{"compound": "α-cristobalite SiO2(101) with 4.9 single silanols per nm²", "system": "band of the O-C stretch of CH2 bonded to C and O (the highest in wavenumber of 3 such; one mode per cell) at the reacting site after the step O-H* + Hf(OEt)4 → O-Hf(OEt)3* + EtOH, 1.6 nm² cell", "method": "DFT (PBEsol)", "remark": "not checked against measurements; the product may have lower forms; rough, from few k-points", "integrated IR absorption intensity per cell, summed over both in-plane polarisations [km/mol]": 230}